Simulation summary

At the a photodiode's simulation (drift-diffusion from r2SCAN and HSE06, with an input set by hand) level, α-Hf2O9P2 (wavelength: 248, thickness: 2000, diameter: 80, bias: 5, gap: HSE06, bands: semilocal, hole mobility: 1) (remark: with an input set by hand) shows a quantum efficiency η at λ = 248 nm of 0.00 % and a bandwidth × quantum efficiency of 0.00 GHz.
At the a photodiode's simulation (drift-diffusion, with HSE06's gap and AMSET on r2SCAN's bands) level, Zn2SiO5 (Imm2) shows a quantum efficiency η at λ = 248 nm of 93 %.